CaMg2N2 (P-3m1), -2.25% uniaxial strain along [0001], other dimensions held
functional: r2SCAN meta-GGA
strain energy Es: 4.307 meV/atom
uniaxial tensile stress (negative in compression): -4.535 GPa

GaGeMn (P4/nmm), +0.75% shear strain between [110] and [001]
functional: PET-OMat-S (machine-learned potential)
strain energy Es: 0.165 meV/atom
τ: 0.460 GPa

Al4GeO8 (C2/m), +2% uniaxial strain along [100], other dimensions held
functional: DFT (PBEsol)
strain energy Es: 2.717 meV/atom
uniaxial tensile stress (negative in compression): 4.317 GPa

AsBaBrMg (P4/nmm), +1% biaxial strain in the (110) plane
functional: PET-OMAD-S (machine-learned potential)
strain energy Es: 1.132 meV/atom
mean in-plane stress σ∥ (positive = tensile): 0.618 GPa

MgBeGe2P4 (I-4), -2.4% biaxial strain in the (001) plane
functional: rSCAN
strain energy Es: 9.694 meV/atom
mean in-plane stress σ∥ (positive = tensile): -3.357 GPa

6H-SiC (P63mc), +1% biaxial strain in the (10-10) plane
functional: PET-MAD-S 1.6 (machine-learned potential)
strain energy Es: 3.208 meV/atom
mean in-plane stress σ∥ (positive = tensile): 4.900 GPa

CdMgSSe2Zn (Cc), +1.5% uniaxial strain along [010], other dimensions held
functional: r2SCAN meta-GGA
strain energy Es: 1.582 meV/atom
uniaxial tensile stress (negative in compression): 1.354 GPa

Ni2Pt7 (P-31m), +2.4% biaxial strain in the (11-20) plane
functional: HSE06 hybrid DFT
remark: doubtful
strain energy Es: 17.26 meV/atom
mean in-plane stress σ∥ (positive = tensile): 7.861 GPa

Cd4Zn2Se2Te3S (P1), +2% biaxial strain in the (100) plane
functional: Stillinger-Weber (force field)
strain energy Es: 7.520 meV/atom
mean in-plane stress σ∥ (positive = tensile): 2.081 GPa

beta-GaN, +1.2% biaxial strain in the (110) plane
functional: DFT-LDA
strain energy Es: 4.062 meV/atom
mean in-plane stress σ∥ (positive = tensile): 4.808 GPa

ordered Sc0.5In0.25Al0.25N (P4mm), +0.75% biaxial strain in the (001) plane
functional: r2SCAN meta-GGA
strain energy Es: 1.279 meV/atom
mean in-plane stress σ∥ (positive = tensile): 2.686 GPa

Ga3Al3P2Sb4 (P3m1), +1.5% uniaxial strain along [11-20], other dimensions held
functional: PET-OMat-S (machine-learned potential)
strain energy Es: 1.641 meV/atom
uniaxial tensile stress (negative in compression): 1.323 GPa